Computed values

According to r2SCAN+rVV10, TaPdTe4 in Cm has a density of states within about 0.2 eV of the Fermi level of 0.536 states/eV per atom.
According to AM05, V4Pd3Pt in Fmm2, #42 has a density of states within about 0.2 eV of the Fermi level of 1.221 states/eV per atom.